First-principles data

GW (G0W0 from PBE) gives HfO₂ in P4₂/nmc a calculated minimum direct band gap of 6.277 eV. Experimentally, HfO2 (phase not stated) has a smallest direct gap of 5.9 eV.